Simulation summary

Within DFT-r2SCAN, substitutional W on the Ti site at the TiSi(101)/Si(001) interface (1.69×10¹⁴ cm⁻²) (remark: an idealized interface; this method failed its lab check) is found to have an energy of the interstitial configuration in the interior of silicon, measured from the primary interface site of 3.73 eV, an energy on the Ti site in the first atomic layer of TiSi relative to the main interface site of 0.38 eV, an energy at the Ti site in the second atomic layer of TiSi relative to the main interface site of 0.00 eV, an energy of the impurity replacing Ti in the third atomic layer of TiSi with respect to the main interface site of 0.26 eV and a substitutional impurity energy on the titanium site in the bulk region of TiSi, referenced to the principal interface site of 0.08 eV.
Within DFT-HSE06, NiSi₀.₅Ge₀.₅(101̄)/Si₀.₅Ge₀.₅(111), H interstitial at the interface (1.88×10¹⁴ cm⁻²) (remark: an idealized interface; the same calculation in r2SCAN failed its lab check) is found to have an energy of the interstitial configuration in the interior of the Si₀.₅Ge₀.₅ layer, measured from the primary interface site of 1.63 eV, an energy of the interstitial configuration at the interface, measured from the primary interface site of 0.00 eV, an energy on the Ge site in the first atomic layer of NiSi₀.₅Ge₀.₅ relative to the main interface site of -0.11 eV and an energy of the interstitial configuration in the interior of the NiSi₀.₅Ge₀.₅ layer, measured from the primary interface site of 0.63 eV.
selenium substituted for germanium or silicon at the interface of Ge grown on Si(110) (1.59×10¹⁴ cm⁻²) was studied in DFT-r2SCAN, where its energy difference ΔE (substitutional site in the 2nd Ge atomic plane minus main interfacial site) equals 0.00 eV and its energy of the substitutional solute deep inside the Ge region, relative to the primary interface site equals -0.04 eV.
Within DFT-HSE06, Be in place of Ga or In at the interface of In0.5Ga0.5As on InP(001) (1.43×10¹⁴ per cm²) is found to have a substitutional impurity energy on the indium site in the bulk region of InP, referenced to the principal interface site of 0.31 eV, an energy on the In site in the first atomic layer of InP relative to the main interface site of 0.08 eV, an energy at the Ga site in the second atomic layer of In₀.₅Ga₀.₅As relative to the main interface site of 0.00 eV and a substitutional impurity energy on the gallium site in the bulk region of In₀.₅Ga₀.₅As, referenced to the principal interface site of -0.02 eV.
Within DFT-r2SCAN, Sb in place of As or P at the interface of In0.5Ga0.5As on InP(001) (1.43×10¹⁴ per cm²) is found to have a substitutional impurity energy on the phosphorus site in the bulk region of InP, referenced to the principal interface site of 0.06 eV, a relative energy (P-site substitution in the 6th InP atomic layer vs. main interfacial site) of 0.06 eV, a ΔE vs. main interface site (P site, InP atomic layer 4) of 0.06 eV, an energy at the P site in the second atomic layer of InP relative to the main interface site of 0.03 eV, an energy on the As site in the first atomic layer of In₀.₅Ga₀.₅As relative to the main interface site of 0.00 eV and a substitutional impurity energy on the arsenic site in the bulk region of In₀.₅Ga₀.₅As, referenced to the principal interface site of -0.04 eV.
Within DFT-HSE06, interstitial chlorine at the interface of germanium grown on (110)-oriented silicon (1.59×10¹⁴ cm⁻²) (remark: another sort of site lies lower) is found to have an energy of the interstitial configuration in the interior of silicon, measured from the primary interface site of 0.11 eV, a ΔE vs. main interface site (Ge site, atomic layer 1 of Ge) of -0.02 eV, an energy of the interstitial configuration at the interface, measured from the primary interface site of 0.00 eV and an energy of the interstitial configuration in the interior of germanium, measured from the primary interface site of 0.01 eV.
Within DFT-HSE06, As substituting for Ge at the TiGe₂(010)/Ge(001) interface (1.24×10¹⁴ cm⁻²) (remark: the contact is strongly strained; an idealized interface; the same calculation in r2SCAN failed its lab check) is found to have an energy of the substitutional solute deep inside the Ge region, relative to the primary interface site of 1.24 eV, an energy for Ge-site substitution in the third atomic layer of Ge with respect to the main interfacial site of 0.46 eV, an energy on the Ge site in the first atomic layer of TiGe₂ relative to the main interface site of 0.00 eV, an energy at the Ge site in the second atomic layer of TiGe₂ relative to the main interface site of 0.01 eV and a substitutional impurity energy on the germanium site in the bulk region of TiGe₂, referenced to the principal interface site of 0.27 eV.
Sn substituting for Si at the TiSi(101)/Si(001) interface (1.69×10¹⁴ cm⁻²) was studied in DFT-r2SCAN (remark: an idealized interface; this method failed its lab check), where its substitutional impurity energy on the silicon site in the bulk region of TiSi, referenced to the principal interface site equals 1.46 eV.
Within DFT-r2SCAN, Sb_(Ge,Si) at the CoSi₂(001)/Si₀.₅Ge₀.₅(001) interface (1.62×10¹⁴ cm⁻²) (remark: a nearly equal site gives another shift; the contact is strongly strained; an idealized interface; this method failed its lab check) is found to have an energy on the Ge site in the first atomic layer of Si₀.₅Ge₀.₅ relative to the main interface site of 0.00 eV, an energy on the Si site in the first atomic layer of CoSi₂ relative to the main interface site of 0.00 eV and a substitutional impurity energy on the silicon site in the bulk region of CoSi₂, referenced to the principal interface site of 0.73 eV.
Within DFT-HSE06, tellurium substituted for germanium or silicon at the interface of Si₀.₇₅Ge₀.₂₅ grown on Si(001) (1.69×10¹⁴ cm⁻²) (remark: the alloy is an ordered stand-in) is found to have an energy of the substitutional solute deep inside the Si region, relative to the primary interface site of 0.05 eV, an energy for Si-site substitution in the third atomic layer of Si with respect to the main interfacial site of 0.00 eV, an energy difference ΔE (substitutional site in the 2nd Si atomic plane minus main interfacial site) of 0.04 eV and a substitutional impurity energy on the silicon site in the bulk region of Si₀.₇₅Ge₀.₂₅, referenced to the principal interface site of 0.02 eV.
Within DFT-r2SCAN, Fe_Al or Fe_Ga at the Al₀.₂₅Ga₀.₇₅N/GaN(0001) interface (2.85×10¹⁴ cm⁻²) is found to have a substitutional impurity energy on the gallium site in the bulk region of GaN, referenced to the principal interface site of 0.01 eV, an energy on the Ga site in the fifth atomic layer of GaN relative to the main interface site of 0.01 eV, an energy of the impurity replacing Ga in the third atomic layer of GaN with respect to the main interface site of 0.01 eV, an energy on the Ga site in the first atomic layer of GaN relative to the main interface site of 0.01 eV, an energy at the Ga site in the second atomic layer of Al₀.₂₅Ga₀.₇₅N relative to the main interface site of 0.00 eV and a substitutional impurity energy on the aluminum site in the bulk region of Al₀.₂₅Ga₀.₇₅N, referenced to the principal interface site of 0.02 eV.
Within DFT-r2SCAN, N in place of Ge or Si at the interface of C49-TiSi2(010) on Si0.5Ge0.5(001) (1.62×10¹⁴ per cm²) (remark: another sort of site lies lower; an idealized interface; this method failed its lab check) is found to have an energy of the interstitial configuration at the interface, measured from the primary interface site of -0.58 eV, a relative energy of the impurity substituting for Si in the first C49-TiSi₂ atomic layer, referenced to the main interface site of 0.00 eV, a relative energy of a dopant substituting for Si in bulk C49-TiSi₂ (main interface site = 0) of 2.27 eV and an interstitial site energy inside C49-TiSi₂, referenced to the main interface site of 1.58 eV.
interstitial chlorine at the interface of GaP grown on (001)-oriented silicon (1.69×10¹⁴ cm⁻²) was studied in DFT-HSE06, where its energy of the interstitial configuration in the interior of silicon, measured from the primary interface site equals 0.05 eV, its energy of the interstitial configuration at the interface, measured from the primary interface site equals 0.00 eV and its energy of the interstitial configuration in the interior of the GaP layer, measured from the primary interface site equals 0.69 eV.
tin substituted for germanium or silicon at the interface of Si₀.₇₅Ge₀.₂₅ grown on Si(110) (1.19×10¹⁴ cm⁻²) was studied in DFT-HSE06 (remark: the alloy is an ordered stand-in), where its energy of the substitutional solute deep inside the Si region, relative to the primary interface site equals 0.02 eV, its energy difference ΔE (substitutional site in the 2nd Si atomic plane minus main interfacial site) equals 0.01 eV, its ΔE vs. main interface site (Si site, atomic layer 1 of Si) equals 0.00 eV and its substitutional impurity energy on the silicon site in the bulk region of Si₀.₇₅Ge₀.₂₅, referenced to the principal interface site equals 0.02 eV.
Within DFT-r2SCAN, Te_Ge or Te_Si at the SiO₂/Si₀.₇₅Ge₀.₂₅(001) interface (1.66×10¹⁴ cm⁻²) (remark: another sort of site lies lower; energies inside the oxide are probably several eV too high; a lone dopant may differ; an idealized interface; this method failed its lab check) is found to have a substitutional impurity energy on the germanium site in the bulk region of Si₀.₇₅Ge₀.₂₅, referenced to the principal interface site of 0.58 eV, a substitutional impurity energy on the silicon site in the bulk region of Si₀.₇₅Ge₀.₂₅, referenced to the principal interface site of 0.57 eV, a relative energy (Si-site substitution in the 6th Si₀.₇₅Ge₀.₂₅ atomic layer vs. main interfacial site) of 0.53 eV, an energy of the impurity replacing Si in the third atomic layer of Si₀.₇₅Ge₀.₂₅ with respect to the main interface site of 0.15 eV, an energy of the impurity replacing Ge in the third atomic layer of Si₀.₇₅Ge₀.₂₅ with respect to the main interface site of 0.00 eV and an energy at the Si site in the second atomic layer of Si₀.₇₅Ge₀.₂₅ relative to the main interface site of 0.41 eV.
Within DFT-HSE06, Cl in an interstitial site at the interface between Sc₃Si₅(112̄0) and the Si(001) substrate (1.12×10¹⁴ cm⁻²) (remark: another sort of site lies lower; a lone dopant may differ; an idealized interface; the same calculation in r2SCAN failed its lab check) is found to have an energy of the interstitial configuration in the interior of silicon, measured from the primary interface site of 3.47 eV, an energy of the interstitial configuration at the interface, measured from the primary interface site of 0.00 eV, a relative energy of the impurity substituting for Si at the interface, referenced to the main interface site of -0.75 eV and an energy of the interstitial configuration in the interior of the Sc₃Si₅ layer, measured from the primary interface site of 1.60 eV.
Within DFT-HSE06, B substituting for Si at the NiSi(101)/Si(111) interface (1.95×10¹⁴ cm⁻²) (remark: an idealized interface; the same calculation in r2SCAN failed its lab check) is found to have an energy of the substitutional solute deep inside the Si region, relative to the primary interface site of 0.84 eV, an energy for Si-site substitution in the third atomic layer of Si with respect to the main interfacial site of 0.48 eV, a ΔE vs. main interface site (Si site, atomic layer 1 of Si) of 0.00 eV and a substitutional impurity energy on the silicon site in the bulk region of NiSi, referenced to the principal interface site of 1.23 eV.
Si in place of Al or Ga at the interface of AlAs on GaAs(001) (1.56×10¹⁴ per cm²) was studied in DFT-HSE06, where its substitutional impurity energy on the gallium site in the bulk region of GaAs, referenced to the principal interface site equals 0.00 eV, its ΔE vs. main interface site (Ga site, GaAs atomic layer 4) equals 0.01 eV, its energy at the Ga site in the second atomic layer of GaAs relative to the main interface site equals 0.00 eV and its substitutional impurity energy on the aluminum site in the bulk region of AlAs, referenced to the principal interface site equals 0.01 eV.
Within DFT-r2SCAN, TiC contact, (111) face, on the (0001̄) face of 4H-SiC, with antimony on silicon sites at the interface (3.05×10¹⁴ cm⁻²) (remark: a nearly equal site gives another shift; an idealized interface; this method failed its lab check on Si and Ge) is found to have an energy difference between the impurity substituting for Si in the 4H-SiC bulk region and the impurity at the main interface site (bulk minus interface) of 0.20 eV, an energy change on moving the impurity from the main interface site to a substitutional Si site in the sixth atomic plane of 4H-SiC of 0.12 eV, a layer-resolved impurity energy, Si-substitutional, atomic layer 4 of 4H-SiC, with the main interface site set to zero of 0.00 eV and a ΔE(X_Si, layer 2 of 4H-SiC), referenced to the main interface site of 0.01 eV.
Within DFT-r2SCAN, P substituting for Si at the ScSi(010)/Si(001) interface (1.69×10¹⁴ cm⁻²) (remark: a lone dopant may differ; an idealized interface; this method failed its lab check) is found to have an energy of the substitutional solute deep inside the Si region, relative to the primary interface site of 1.54 eV, an energy at the substitutional site in the seventh Si atomic layer relative to the main interface site of 1.53 eV, an energy for Si-site substitution in the third atomic layer of Si with respect to the main interfacial site of 1.56 eV, a ΔE vs. main interface site (Si site, atomic layer 1 of Si) of 0.00 eV, an energy of the impurity replacing Si in the third atomic layer of ScSi with respect to the main interface site of 0.43 eV and a substitutional impurity energy on the silicon site in the bulk region of ScSi, referenced to the principal interface site of 0.34 eV.
Within DFT-r2SCAN, hydrogen in an interstitial site at the interface of a CoSi₂(001) film on Si(001), the interface having half a plane of Co atoms (1.69×10¹⁴ cm⁻²) (remark: the contact is strongly strained; an idealized interface; this method failed its lab check) is found to have an energy of the interstitial configuration in the interior of silicon, measured from the primary interface site of 1.90 eV, an energy of the interstitial configuration at the interface, measured from the primary interface site of 0.00 eV and an energy of the interstitial configuration in the interior of the CoSi₂ layer, measured from the primary interface site of 1.01 eV.